Relaxed structures from a DFT study of the step La-O-H* + Hf(NMe2)4 → La-O-Hf(NMe2)3* + HNMe2 (earlier: LaCp3 binds at O-H and loses Cp as CpH, then H2O replaces the grafted group's Cp with OH, releasing CpH (twice)) on α-cristobalite SiO2(101) with 4.9 single silanols per nm²

They can include metastable forms, forms that only their symmetry keeps from distorting, and reference structures, such as a clean host or a free molecule. Many lattices were held, and may come from another functional. Learned potentials proposed many of the starting structures, and made any amorphous part.

A slab (17 H, 1 La, 66 O and 32 Si atoms), relaxed in r2SCAN+rVV10 with the first 40 atoms held:
116
Lattice="12.8567 0 0 -2.0524 12.6918 0 0 0 21" pbc="T T F"
H 7.08 2.814 4.75
H 3.353 5.987 4.75
H -0.375 9.16 4.75
H 8.755 12.333 4.75
H 1.73 0.184 5.224
H 10.859 3.357 5.224
H 7.132 6.53 5.224
H 3.405 9.703 5.224
O 5.86 1.102 6.082
Si 6.589 2.542 6.105
O 2.133 4.275 6.082
Si 2.862 5.715 6.105
O 11.262 7.448 6.082
Si -0.866 8.888 6.105
O 7.535 10.621 6.082
Si 8.264 12.061 6.105
O 9.266 0.518 6.524
O 5.539 3.691 6.524
O 1.812 6.864 6.524
O 10.942 10.037 6.524
Si 2.254 0.294 6.593
O 0 2.816 6.648
Si 11.383 3.467 6.593
O 9.129 5.989 6.648
Si 7.656 6.64 6.593
O 5.402 9.162 6.648
Si 3.929 9.813 6.593
O 1.675 12.335 6.648
O 2.383 1.84 7.04
O 11.512 5.013 7.04
O 7.785 8.186 7.04
O 4.058 11.358 7.04
Si 5.232 0.017 7.095
Si 1.505 3.19 7.095
Si 10.634 6.363 7.095
Si 6.907 9.536 7.095
O 7.806 2.577 7.164
O 4.078 5.75 7.164
O 0.351 8.923 7.164
O 9.48 12.096 7.164
Si 9.111 1.723 7.596
O 10.409 2.68 7.615
Si 5.379 4.893 7.601
O 6.679 5.852 7.614
Si 1.649 8.062 7.602
O 2.95 9.022 7.619
Si 10.776 11.237 7.6
O -0.771 12.186 7.619
O 5.276 0.62 8.597
O 1.541 3.814 8.583
O 10.673 7.02 8.565
O 6.878 10.18 8.583
O 8.95 1.145 9.095
O 5.202 4.295 9.086
O 1.437 7.463 9.086
O 10.53 10.656 9.086
O 9.181 5.364 9.941
Si 4.562 0.42 10.026
O 0.103 2.13 9.993
Si 0.888 3.551 10.032
Si 9.99 6.766 9.997
O 1.723 11.692 10.022
O 5.439 8.55 10.051
Si 6.247 9.949 10.053
O 3.586 1.658 10.332
O 8.978 7.975 10.333
O -0.15 4.751 10.355
O 5.251 11.166 10.456
Si 9.434 1.405 10.618
Si 5.677 4.535 10.617
Si 1.927 7.654 10.618
Si 11.039 10.834 10.611
O 3.396 7.034 10.833
O -0.354 10.167 10.764
O 10.881 0.758 10.914
O 7.151 3.914 10.871
O 5.812 6.109 10.947
O 9.568 2.974 10.965
O 2.036 9.226 10.984
O -1.658 12.391 11.004
Si 12.445 1.095 11.135
Si 8.691 4.325 11.091
O 11.145 6.748 11.13
Si 4.927 7.449 11.135
O 7.437 9.954 11.146
Si 1.172 10.58 11.063
O 5.687 0.4 11.223
O 2.021 3.565 11.183
Si -0.392 5.882 11.489
Si 8.742 9.07 11.505
O 8.328 0.696 11.558
Si 3.374 2.736 11.561
O 4.625 3.78 11.572
O 0.877 6.882 11.58
O 10.015 10.068 11.599
Si 5.059 12.332 11.553
O 1.359 11.28 12.521
O -0.158 1.756 12.604
O 8.921 5.02 12.552
O 5.042 8.028 12.64
H 0.755 1.717 12.923
O 3.252 1.975 12.95
H 9.833 4.988 12.879
O -0.755 5.175 12.913
O 8.424 8.327 12.913
H 8.665 7.395 12.987
H 5.916 8.256 12.977
H -0.35 4.318 13.093
O 4.844 11.767 13.06
H 1.033 10.977 13.404
H 5.092 12.405 13.796
La 4.603 0.397 13.915
O 6.582 0.931 14.808
O 1.274 11.686 15.053
H 7.256 1.461 15.236
H 1.023 11.204 15.842

A slab (17 H, 1 La, 66 O and 32 Si atoms), relaxed in rev-vdW-DF2 with the first 40 atoms held:
116
Lattice="12.8567 0 0 -2.0524 12.6918 0 0 0 21" pbc="T T F"
H 7.08 2.814 4.75
H 3.353 5.987 4.75
H -0.375 9.16 4.75
H 8.755 12.333 4.75
H 1.73 0.184 5.224
H 10.859 3.357 5.224
H 7.132 6.53 5.224
H 3.405 9.703 5.224
O 5.86 1.102 6.082
Si 6.589 2.542 6.105
O 2.133 4.275 6.082
Si 2.862 5.715 6.105
O 11.262 7.448 6.082
Si -0.866 8.888 6.105
O 7.535 10.621 6.082
Si 8.264 12.061 6.105
O 9.266 0.518 6.524
O 5.539 3.691 6.524
O 1.812 6.864 6.524
O 10.942 10.037 6.524
Si 2.254 0.294 6.593
O 0 2.816 6.648
Si 11.383 3.467 6.593
O 9.129 5.989 6.648
Si 7.656 6.64 6.593
O 5.402 9.162 6.648
Si 3.929 9.813 6.593
O 1.675 12.335 6.648
O 2.383 1.84 7.04
O 11.512 5.013 7.04
O 7.785 8.186 7.04
O 4.058 11.358 7.04
Si 5.232 0.017 7.095
Si 1.505 3.19 7.095
Si 10.634 6.363 7.095
Si 6.907 9.536 7.095
O 7.806 2.577 7.164
O 4.078 5.75 7.164
O 0.351 8.923 7.164
O 9.48 12.096 7.164
Si 9.112 1.718 7.618
O 10.419 2.681 7.646
Si 5.38 4.888 7.623
O 6.688 5.852 7.645
Si 1.649 8.057 7.624
O 2.96 9.022 7.65
Si 10.776 11.232 7.622
O -0.762 12.186 7.65
O 5.279 0.629 8.611
O 1.545 3.826 8.592
O 10.677 7.03 8.576
O 6.877 10.189 8.596
O 8.941 1.127 9.124
O 5.192 4.275 9.115
O 1.426 7.444 9.116
O 10.509 10.642 9.115
Si 4.554 0.416 10.047
O 0.117 2.104 10.008
Si 0.881 3.55 10.048
O 9.19 5.341 9.958
Si 9.984 6.765 10.015
O 1.732 11.664 10.034
O 5.452 8.524 10.073
Si 6.243 9.946 10.075
O 8.944 7.969 10.346
O 3.551 1.648 10.355
O -0.189 4.741 10.363
O 5.216 11.155 10.482
Si 11.051 10.8 10.645
Si 9.453 1.377 10.655
Si 5.693 4.501 10.654
Si 1.941 7.619 10.656
O -0.34 10.099 10.765
O 10.902 0.698 10.94
O 7.171 3.851 10.896
O 3.415 6.973 10.855
O 9.622 2.953 11.015
O 5.862 6.082 10.997
O 2.081 9.199 11.037
Si 8.713 4.301 11.13
Si 1.185 10.549 11.093
O -1.607 12.362 11.055
Si 12.47 1.067 11.173
O 2.014 3.598 11.215
O 11.138 6.773 11.167
Si 4.947 7.419 11.176
O 7.435 9.983 11.185
O 5.673 0.415 11.27
Si -0.41 5.867 11.525
Si 8.727 9.058 11.544
O 8.339 0.678 11.614
Si 3.354 2.728 11.602
O 4.639 3.751 11.63
O 0.887 6.85 11.637
Si 5.048 12.323 11.599
O 10.029 10.038 11.658
O -0.141 1.749 12.649
O 8.93 5.013 12.599
O 1.339 11.27 12.557
O 5.044 8.008 12.692
H 9.853 4.977 12.931
O -0.804 5.139 12.948
H 0.784 1.707 12.973
O 3.201 1.958 12.998
H 8.631 7.357 13.022
H 5.932 8.214 13.04
O 8.374 8.296 12.952
H -0.413 4.261 13.112
O 4.818 11.756 13.118
H 1.025 10.955 13.456
H 5.074 12.404 13.861
La 4.577 0.385 13.954
O 6.543 0.935 14.875
O 1.264 11.643 15.089
H 7.221 1.467 15.315
H 1.014 11.143 15.879

A slab (17 H, 1 La, 66 O and 32 Si atoms), relaxed in PBEsol with the first 40 atoms held:
116
Lattice="12.8567 0 0 -2.0524 12.6918 0 0 0 21" pbc="T T F"
H 7.08 2.814 4.75
H 3.353 5.987 4.75
H -0.375 9.16 4.75
H 8.755 12.333 4.75
H 1.73 0.184 5.224
H 10.859 3.357 5.224
H 7.132 6.53 5.224
H 3.405 9.703 5.224
O 5.86 1.102 6.082
Si 6.589 2.542 6.105
O 2.133 4.275 6.082
Si 2.862 5.715 6.105
O 11.262 7.448 6.082
Si -0.866 8.888 6.105
O 7.535 10.621 6.082
Si 8.264 12.061 6.105
O 9.266 0.518 6.524
O 5.539 3.691 6.524
O 1.812 6.864 6.524
O 10.942 10.037 6.524
Si 2.254 0.294 6.593
O 0 2.816 6.648
Si 11.383 3.467 6.593
O 9.129 5.989 6.648
Si 7.656 6.64 6.593
O 5.402 9.162 6.648
Si 3.929 9.813 6.593
O 1.675 12.335 6.648
O 2.383 1.84 7.04
O 11.512 5.013 7.04
O 7.785 8.186 7.04
O 4.058 11.358 7.04
Si 5.232 0.017 7.095
Si 1.505 3.19 7.095
Si 10.634 6.363 7.095
Si 6.907 9.536 7.095
O 7.806 2.577 7.164
O 4.078 5.75 7.164
O 0.351 8.923 7.164
O 9.48 12.096 7.164
Si 9.112 1.722 7.612
O 10.417 2.68 7.636
Si 5.383 4.892 7.613
O 6.686 5.855 7.633
Si 1.651 8.06 7.622
O 2.958 9.021 7.636
Si 10.779 11.235 7.62
O -0.766 12.189 7.637
O 5.273 0.611 8.613
O 1.544 3.804 8.599
O 10.677 7.024 8.572
O 6.872 10.175 8.598
O 8.938 1.162 9.128
O 5.216 4.288 9.109
O 1.449 7.461 9.119
O 10.529 10.68 9.126
Si 4.532 0.411 10.038
O 0.071 2.122 10.009
Si 0.869 3.545 10.048
O 9.148 5.377 9.951
Si 9.973 6.78 10.004
O 5.381 8.583 10.091
Si 6.227 9.967 10.074
O 1.684 11.692 10.066
O 3.572 1.682 10.328
O 8.956 8.001 10.318
O -0.173 4.756 10.355
O 5.248 11.215 10.46
Si 5.67 4.559 10.65
Si 9.406 1.434 10.663
Si 1.909 7.676 10.672
Si 11.033 10.844 10.669
O -0.364 10.176 10.839
O 3.375 7.037 10.941
O 10.845 0.764 10.987
O 9.567 3.006 11.022
O 7.139 3.934 10.969
O 5.812 6.14 10.961
O 2.029 9.244 11.039
Si 8.688 4.366 11.147
O -1.685 12.406 11.099
Si 12.414 1.116 11.19
O 1.985 3.557 11.231
O 11.121 6.77 11.153
Si 4.914 7.474 11.2
O 7.411 9.972 11.186
Si 1.164 10.614 11.202
O 5.645 0.422 11.27
Si -0.421 5.879 11.507
Si 8.717 9.067 11.527
O 8.287 0.745 11.619
Si 3.366 2.744 11.574
O 4.599 3.815 11.608
O 0.85 6.882 11.631
Si 5.035 12.349 11.595
O 9.991 10.069 11.654
O -0.189 1.834 12.649
O 8.966 5.095 12.595
O 5.109 8.029 12.716
O 1.344 11.235 12.669
H 0.749 1.83 12.932
O -0.825 5.134 12.918
H 9.914 5.076 12.867
H 8.619 7.324 12.941
O 8.373 8.272 12.917
O 3.272 1.957 12.97
H -0.505 4.214 13.013
H 6.03 8.215 12.989
O 4.775 11.761 13.088
La 4.495 0.242 13.738
H 4.907 12.359 13.942
H 0.825 10.968 14.271
O 6.339 0.553 15.002
O 0.936 11.443 15.154
H 6.965 0.988 15.598
H 1.072 10.777 15.846

A slab (6 C, 34 H, 1 Hf, 1 La, 3 N, 66 O and 32 Si atoms), relaxed in r2SCAN+rVV10 with the first 40 atoms held:
143
Lattice="12.8567 0 0 -2.0524 12.6918 0 0 0 23" pbc="T T F"
H 7.08 2.814 4.75
H 3.353 5.987 4.75
H -0.375 9.16 4.75
H 8.755 12.333 4.75
H 1.73 0.184 5.224
H 10.859 3.357 5.224
H 7.132 6.53 5.224
H 3.405 9.703 5.224
O 5.86 1.102 6.082
Si 6.589 2.542 6.105
O 2.133 4.275 6.082
Si 2.862 5.715 6.105
O 11.262 7.448 6.082
Si -0.866 8.888 6.105
O 7.535 10.621 6.082
Si 8.264 12.061 6.105
O 9.266 0.518 6.524
O 5.539 3.691 6.524
O 1.812 6.864 6.524
O 10.942 10.037 6.524
Si 2.254 0.294 6.593
O 0 2.816 6.648
Si 11.383 3.467 6.593
O 9.129 5.989 6.648
Si 7.656 6.64 6.593
O 5.402 9.162 6.648
Si 3.929 9.813 6.593
O 1.675 12.335 6.648
O 2.383 1.84 7.04
O 11.512 5.013 7.04
O 7.785 8.186 7.04
O 4.058 11.358 7.04
Si 5.232 0.017 7.095
Si 1.505 3.19 7.095
Si 10.634 6.363 7.095
Si 6.907 9.536 7.095
O 7.806 2.577 7.164
O 4.078 5.75 7.164
O 0.351 8.923 7.164
O 9.48 12.096 7.164
Si 9.109 1.722 7.599
O 10.408 2.68 7.617
Si 5.379 4.895 7.603
O 6.682 5.85 7.614
Si 1.65 8.065 7.605
O 2.955 9.018 7.616
Si 10.779 11.236 7.605
O -0.776 12.193 7.616
O 5.247 0.637 8.586
O 1.529 3.818 8.582
O 10.649 6.993 8.58
O 6.918 10.188 8.573
O 8.937 1.142 9.098
O 5.194 4.336 9.105
O 1.446 7.485 9.099
O 10.563 10.653 9.096
Si 4.501 0.415 9.997
O 0.032 2.173 9.986
Si 0.847 3.578 10.021
O 9.166 5.35 10.01
Si 9.968 6.758 10.018
O 5.441 8.52 9.962
Si 6.234 9.931 10.004
O 1.631 11.716 9.986
O 3.574 1.687 10.331
O -0.166 4.805 10.33
O 8.957 7.976 10.34
O 5.2 11.125 10.357
Si 9.389 1.365 10.636
Si 5.629 4.562 10.649
Si 1.902 7.73 10.636
Si 11.048 10.856 10.631
O 10.852 0.762 10.945
O 7.097 3.948 10.924
O 3.372 7.109 10.894
O -0.36 10.21 10.875
O 9.477 2.929 11.017
O 5.765 6.133 11.025
O 2.024 9.292 10.996
O -1.685 12.428 10.989
Si 12.413 1.121 11.131
Si 8.646 4.307 11.145
Si 4.914 7.5 11.114
O 7.382 9.944 11.144
O 5.653 0.355 11.164
O 1.962 3.571 11.186
O 11.119 6.768 11.157
Si 1.174 10.673 11.176
O 8.318 0.563 11.544
Si -0.399 5.916 11.486
Si 8.716 9.093 11.49
Si 4.999 12.276 11.473
Si 3.322 2.749 11.561
O 4.541 3.831 11.579
O 0.852 6.935 11.587
O 9.97 10.105 11.588
O -0.168 1.785 12.6
O 8.899 4.969 12.621
O 5.123 8.232 12.568
O 1.441 11.326 12.599
H 0.763 1.773 12.874
O 3.163 1.977 12.944
H 9.821 4.943 12.918
O -0.729 5.172 12.904
H 6.037 8.227 12.891
O 8.372 8.356 12.907
H 4.704 10.595 12.916
O 4.732 11.563 12.942
H -0.343 4.296 13.027
H 8.715 7.461 13.023
O 6.381 1.76 13.434
La 4.627 0.405 13.745
H 5.541 4.776 13.698
H 10.257 0.605 13.99
H 6.691 6.059 14.117
H 1.517 10.69 14.192
H 6.612 12.628 14.371
C 6.018 5.293 14.534
C 9.508 0.496 14.788
Hf 7.141 2.389 15.043
H 10.956 2.698 14.991
H 5.232 5.817 15.102
O 1.814 10.959 15.103
N 9.075 1.787 15.299
N 6.737 4.352 15.366
H 2.123 10.173 15.56
H 7.909 12.574 15.584
C 10.198 2.564 15.779
H 4.179 2.569 15.908
H 9.878 3.559 16.106
N 5.76 1.188 16.154
H 8.072 5.756 16.243
C 7.333 4.986 16.523
H 3.681 0.995 16.594
C 4.487 1.756 16.578
H 10.7 2.075 16.63
H 5.067 12.37 16.704
C 6.179 0.117 17.049
H 3.374 12.005 17.098
H 7.853 4.249 17.153
H 6.575 5.472 17.157
H 4.524 2.178 17.595
H 6.334 0.475 18.078

A slab (6 C, 34 H, 1 Hf, 1 La, 3 N, 66 O and 32 Si atoms), relaxed in rev-vdW-DF2 with the first 40 atoms held:
143
Lattice="12.8567 0 0 -2.0524 12.6918 0 0 0 23" pbc="T T F"
H 7.08 2.814 4.75
H 3.353 5.987 4.75
H -0.375 9.16 4.75
H 8.755 12.333 4.75
H 1.73 0.184 5.224
H 10.859 3.357 5.224
H 7.132 6.53 5.224
H 3.405 9.703 5.224
O 5.86 1.102 6.082
Si 6.589 2.542 6.105
O 2.133 4.275 6.082
Si 2.862 5.715 6.105
O 11.262 7.448 6.082
Si -0.866 8.888 6.105
O 7.535 10.621 6.082
Si 8.264 12.061 6.105
O 9.266 0.518 6.524
O 5.539 3.691 6.524
O 1.812 6.864 6.524
O 10.942 10.037 6.524
Si 2.254 0.294 6.593
O 0 2.816 6.648
Si 11.383 3.467 6.593
O 9.129 5.989 6.648
Si 7.656 6.64 6.593
O 5.402 9.162 6.648
Si 3.929 9.813 6.593
O 1.675 12.335 6.648
O 2.383 1.84 7.04
O 11.512 5.013 7.04
O 7.785 8.186 7.04
O 4.058 11.358 7.04
Si 5.232 0.017 7.095
Si 1.505 3.19 7.095
Si 10.634 6.363 7.095
Si 6.907 9.536 7.095
O 7.806 2.577 7.164
O 4.078 5.75 7.164
O 0.351 8.923 7.164
O 9.48 12.096 7.164
Si 9.11 1.717 7.622
O 10.418 2.68 7.648
Si 5.38 4.89 7.625
O 6.691 5.85 7.646
Si 1.65 8.06 7.627
O 2.964 9.019 7.647
Si 10.779 11.231 7.627
O -0.767 12.193 7.647
O 5.251 0.643 8.601
O 1.532 3.824 8.595
O 10.654 7.008 8.589
O 6.923 10.198 8.584
O 8.924 1.129 9.13
O 5.177 4.322 9.134
O 1.43 7.467 9.127
O 10.54 10.637 9.124
Si 4.494 0.412 10.02
O 0.045 2.142 10.01
Si 0.842 3.571 10.042
O 9.176 5.323 10.012
Si 9.96 6.755 10.031
O 5.44 8.502 9.975
Si 6.225 9.932 10.02
O 1.638 11.689 10.004
O -0.201 4.791 10.344
O 8.916 7.964 10.35
O 3.542 1.683 10.35
O 5.166 11.125 10.364
Si 9.401 1.34 10.678
Si 5.64 4.539 10.686
Si 1.909 7.698 10.674
Si 11.053 10.819 10.667
O 7.112 3.891 10.942
O 3.383 7.046 10.917
O -0.351 10.139 10.879
O 10.865 0.702 10.974
O 2.067 9.267 11.049
O -1.641 12.395 11.048
O 9.524 2.911 11.078
O 5.812 6.118 11.077
Si 4.926 7.48 11.15
O 5.638 0.374 11.216
Si 12.432 1.091 11.176
O 1.955 3.596 11.227
Si 8.663 4.289 11.177
O 11.108 6.789 11.191
O 7.37 9.967 11.181
Si 1.179 10.643 11.207
Si -0.42 5.9 11.524
Si 8.692 9.074 11.528
Si 4.985 12.262 11.515
O 8.322 0.544 11.604
Si 3.309 2.741 11.605
O 4.554 3.812 11.641
O 0.856 6.907 11.646
O 9.974 10.07 11.646
O 5.12 8.236 12.609
O 1.41 11.312 12.641
O -0.163 1.773 12.655
O 8.899 4.99 12.654
H 0.776 1.752 12.942
O -0.784 5.141 12.943
H 6.043 8.232 12.939
O 8.317 8.315 12.942
H 4.677 10.538 12.937
O 3.14 1.955 12.993
H 9.831 4.964 12.959
H 8.637 7.397 13.037
O 4.702 11.518 12.982
H -0.41 4.247 13.059
O 6.398 1.702 13.555
La 4.605 0.376 13.801
H 5.527 4.637 13.847
H 10.279 0.493 14.198
H 6.608 5.988 14.297
H 1.33 10.726 14.25
H 6.585 12.53 14.44
C 5.966 5.176 14.7
C 9.472 0.352 14.947
Hf 7.126 2.298 15.201
O 1.579 11.016 15.182
H 5.139 5.659 15.263
H 10.968 2.507 15.415
N 9.038 1.622 15.518
N 6.726 4.269 15.544
H 1.838 10.227 15.685
H 7.812 12.363 15.732
C 10.146 2.326 16.14
H 4.149 2.584 16.128
N 5.674 1.109 16.254
H 7.999 5.739 16.427
H 9.828 3.307 16.533
C 7.284 4.935 16.707
H 4.929 12.19 16.689
H 3.609 1.013 16.817
C 4.455 1.736 16.768
H 10.58 1.748 16.984
C 4.033 12.681 17.102
H 3.231 11.918 17.185
H 6.492 5.402 17.332
H 7.828 4.221 17.355
H 4.581 2.136 17.797
H 6.327 0.314 18.136

A slab (6 C, 34 H, 1 Hf, 1 La, 3 N, 66 O and 32 Si atoms), relaxed in PBEsol with the first 40 atoms held:
143
Lattice="12.8567 0 0 -2.0524 12.6918 0 0 0 23" pbc="T T F"
H 7.08 2.814 4.75
H 3.353 5.987 4.75
H -0.375 9.16 4.75
H 8.755 12.333 4.75
H 1.73 0.184 5.224
H 10.859 3.357 5.224
H 7.132 6.53 5.224
H 3.405 9.703 5.224
O 5.86 1.102 6.082
Si 6.589 2.542 6.105
O 2.133 4.275 6.082
Si 2.862 5.715 6.105
O 11.262 7.448 6.082
Si -0.866 8.888 6.105
O 7.535 10.621 6.082
Si 8.264 12.061 6.105
O 9.266 0.518 6.524
O 5.539 3.691 6.524
O 1.812 6.864 6.524
O 10.942 10.037 6.524
Si 2.254 0.294 6.593
O 0 2.816 6.648
Si 11.383 3.467 6.593
O 9.129 5.989 6.648
Si 7.656 6.64 6.593
O 5.402 9.162 6.648
Si 3.929 9.813 6.593
O 1.675 12.335 6.648
O 2.383 1.84 7.04
O 11.512 5.013 7.04
O 7.785 8.186 7.04
O 4.058 11.358 7.04
Si 5.232 0.017 7.095
Si 1.505 3.19 7.095
Si 10.634 6.363 7.095
Si 6.907 9.536 7.095
O 7.806 2.577 7.164
O 4.078 5.75 7.164
O 0.351 8.923 7.164
O 9.48 12.096 7.164
Si 9.111 1.719 7.619
O 10.416 2.679 7.636
Si 5.382 4.894 7.62
O 6.689 5.852 7.634
Si 1.652 8.062 7.621
O 2.96 9.021 7.635
Si 10.779 11.234 7.621
O -0.767 12.191 7.636
O 5.261 0.612 8.611
O 1.532 3.813 8.594
O 10.663 7.009 8.581
O 6.912 10.191 8.582
O 8.935 1.167 9.141
O 5.197 4.349 9.138
O 1.452 7.476 9.125
O 10.536 10.666 9.124
Si 4.513 0.42 10.038
O 0.044 2.141 10.009
Si 0.848 3.561 10.04
O 9.162 5.339 9.979
Si 9.96 6.758 10.013
O 5.39 8.543 9.978
Si 6.213 9.947 10.018
O 1.632 11.719 10.051
O 3.584 1.712 10.325
O -0.187 4.782 10.341
O 8.926 7.971 10.32
O 5.193 11.167 10.364
Si 9.376 1.393 10.695
Si 5.628 4.588 10.693
Si 1.886 7.717 10.68
Si 11.016 10.844 10.673
O -0.384 10.187 10.891
O 10.839 0.78 11.022
O 7.099 3.973 10.993
O 3.36 7.103 10.981
O 2.009 9.284 11.047
O 9.479 2.959 11.099
O 5.769 6.164 11.075
O -1.709 12.41 11.081
O 5.644 0.398 11.249
Si 12.411 1.129 11.197
O 1.966 3.584 11.216
Si 8.656 4.354 11.183
O 11.106 6.78 11.166
Si 4.905 7.532 11.17
O 7.362 9.953 11.169
Si 1.145 10.662 11.224
Si -0.428 5.893 11.506
Si 8.681 9.06 11.506
Si 4.99 12.276 11.534
O 8.295 0.597 11.617
Si 3.329 2.748 11.584
O 4.552 3.838 11.638
O 0.835 6.908 11.632
O 9.948 10.066 11.636
O 8.946 5.107 12.619
O 5.161 8.289 12.613
O -0.138 1.835 12.651
O 1.377 11.296 12.67
H 0.816 1.828 12.893
O -0.813 5.136 12.915
H 9.893 5.083 12.887
H 8.582 7.334 12.941
H 6.106 8.277 12.89
O 8.298 8.272 12.897
H 4.733 10.533 12.923
O 3.162 1.949 12.961
H -0.483 4.219 13.004
O 4.708 11.515 12.978
La 4.545 0.354 13.834
O 6.408 1.572 13.935
H 5.604 4.395 14.118
H 1.229 10.8 14.186
H 6.697 5.735 14.561
H 6.5 12.457 14.915
C 5.984 4.986 14.97
O 1.423 11.068 15.153
H 5.128 5.55 15.403
H 10.115 0.251 15.633
H 3.746 2.667 15.612
H 1.724 10.281 15.633
Hf 6.799 2.121 15.702
C 9.052 0.024 15.865
N 6.615 4.136 15.959
H 2.896 1.239 16.297
N 5.03 1.164 16.402
C 3.78 1.911 16.421
N 8.394 1.143 16.509
H 6.996 11.813 16.514
H 7.872 5.654 16.754
C 7.116 4.903 17.074
H 3.621 2.453 17.378
H 2.148 12.157 17.379
C 5.049 0.177 17.471
H 3.939 12.294 17.45
H 10.104 1.792 17.594
H 6.303 5.461 17.589
C 9.042 1.5 17.748
H 7.6 4.254 17.828
H 8.535 2.353 18.239
H 4.965 0.649 18.474
H 9.039 0.656 18.473
